Simulation summary

According to DFT-r2SCAN, H at an interstitial site (H_i) in BaLaAl4 (P6/mmm) has a binding energy of one added H atom of 0.60 eV, a volume that one added H atom takes up of -2.7 Å³ and a change of the cell's net moment with one H atom added of 0.00 μB.

According to DFT-r2SCAN, H at an interstitial site (H_i) in Cu11Sb3 (Amm2) has a binding energy of one added H atom of -0.35 eV, a volume that one added H atom takes up of 4.6 Å³ and a change of the cell's net moment with one H atom added of 0.00 μB.

At the DFT-r2SCAN level, interstitial H in ScAl6 (Cmmm) shows a binding energy of one added H atom of -0.52 eV, a volume that one added H atom takes up of 3.3 Å³ and a change of the cell's net moment with one H atom added of 0.00 μB.

At the DFT-r2SCAN level, interstitial H in beta-DyAl3 (R-3m) (remark: 4f moments left out) shows a binding energy of one added H atom of -0.41 eV, a volume that one added H atom takes up of 3.5 Å³ and a change of the cell's net moment with one H atom added of 0.00 μB.

At the DFT-r2SCAN level, H at an interstitial site (H_i) in Gd3Ni (Cmcm) shows a binding energy of one added H atom of 0.90 eV, a volume that one added H atom takes up of 1.3 Å³ and a change of the cell's net moment with one H atom added of -0.48 μB.

At the DFT-r2SCAN level, H at an interstitial site (H_i) in TbMgNi (Cmcm) (remark: 4f moments left out) shows a binding energy of one added H atom of 0.42 eV, a volume that one added H atom takes up of 2.8 Å³ and a change of the cell's net moment with one H atom added of 0.00 μB.

At the DFT-r2SCAN level, H at an interstitial site (H_i) in SrNdThAl6 (P6mm) (remark: 4f moments left out) shows a binding energy of one added H atom of 0.39 eV, a volume that one added H atom takes up of -1.5 Å³ and a change of the cell's net moment with one H atom added of 0.00 μB.

At the DFT (LDA) level, H at an interstitial site (H_i) in LaNiGe3 (I4mm) shows a binding energy of one added H atom of -0.51 eV, a volume that one added H atom takes up of 3.9 Å³ and a change of the cell's net moment with one H atom added of 0.00 μB.

At the DFT-r2SCAN level, H at an interstitial site (H_i) in D019 LaAl3 shows a binding energy of one added H atom of 0.15 eV, a volume that one added H atom takes up of -0.3 Å³ and a change of the cell's net moment with one H atom added of 0.00 μB.

According to DFT-PBEsol, H at an interstitial site (H_i) in MgCoNiSi2 (P4/nmm) has a binding energy of one added H atom of -0.30 eV, a volume that one added H atom takes up of 2.3 Å³ and a change of the cell's net moment with one H atom added of 0.00 μB.

According to DFT-r2SCAN, H at an interstitial site (H_i) in Dy2Ni2Al (Immm) (remark: 4f moments left out) has a binding energy of one added H atom of 0.43 eV, a volume that one added H atom takes up of 3.7 Å³ and a change of the cell's net moment with one H atom added of 0.00 μB.

According to DFT-r2SCAN, H at an interstitial site (H_i) in LiAlO2 (Fd-3m) has a binding energy of one added H atom of -3.77 eV, a volume that one added H atom takes up of 5.5 Å³ and a change of the cell's net moment with one H atom added of 1 μB.

According to DFT-r2SCAN, interstitial H in Pr2Pd3Ge5 (Ibam) (remark: 4f moments left out) has a binding energy of one added H atom of -0.65 eV, a volume that one added H atom takes up of 5.1 Å³ and a change of the cell's net moment with one H atom added of 0.00 μB.

At the DFT-r2SCAN level, interstitial H in Dy6Ni16Ga7 (Fm-3m) (remark: 4f moments left out) shows a binding energy of one added H atom of 1.18 eV, a volume that one added H atom takes up of -3.2 Å³ and a change of the cell's net moment with one H atom added of -1.06 μB.

According to DFT-r2SCAN, H at an interstitial site (H_i) in Ca6ZrO8 (Fm-3m) has a binding energy of one added H atom of -2.22 eV, a volume that one added H atom takes up of 1.2 Å³ and a change of the cell's net moment with one H atom added of 1 μB.

At the DFT-r2SCAN level, H at an interstitial site (H_i) in LaPdGe3 (I4mm) shows a binding energy of one added H atom of -0.80 eV, a volume that one added H atom takes up of 5.0 Å³ and a change of the cell's net moment with one H atom added of 0.00 μB.

At the DFT-r2SCAN level, H at an interstitial site (H_i) in Rh3SnB (P4/mbm) shows a binding energy of one added H atom of -0.64 eV, a volume that one added H atom takes up of 3.5 Å³ and a change of the cell's net moment with one H atom added of 0.00 μB.

According to DFT-r2SCAN, H at an interstitial site (H_i) in HfCu4Al8 (I4/mmm) has a binding energy of one added H atom of -0.76 eV, a volume that one added H atom takes up of 3.0 Å³ and a change of the cell's net moment with one H atom added of 0.00 μB.

According to DFT-r2SCAN, H at an interstitial site (H_i) in Lu2Pd (I4/mmm) has a binding energy of one added H atom of 1.17 eV, a volume that one added H atom takes up of -2.4 Å³ and a change of the cell's net moment with one H atom added of 0.00 μB.

According to DFT-r2SCAN, interstitial H in fluorite-type PtAl2 (Fm-3m) has a binding energy of one added H atom of -0.65 eV, a volume that one added H atom takes up of 2.8 Å³ and a change of the cell's net moment with one H atom added of 0.00 μB.

According to DFT-r2SCAN, H at an interstitial site (H_i) in La2NdAl6 (P6/mmm) (remark: 4f moments left out) has a binding energy of one added H atom of 0.45 eV, a volume that one added H atom takes up of -28.3 Å³ and a change of the cell's net moment with one H atom added of 0.00 μB.

At the DFT-r2SCAN level, H at an interstitial site (H_i) in YNiIn2 (Cmcm) shows a binding energy of one added H atom of 0.21 eV, a volume that one added H atom takes up of 1.9 Å³ and a change of the cell's net moment with one H atom added of 0.00 μB.

At the DFT-r2SCAN level, H at an interstitial site (H_i) in YNi4Cd (F-43m) shows a binding energy of one added H atom of 0.26 eV, a volume that one added H atom takes up of 4.2 Å³ and a change of the cell's net moment with one H atom added of -0.40 μB.

According to DFT-r2SCAN, H at an interstitial site (H_i) in ZrTa6B14 (P6/m) has a binding energy of one added H atom of -2.43 eV, a volume that one added H atom takes up of 3.0 Å³ and a change of the cell's net moment with one H atom added of 0.00 μB.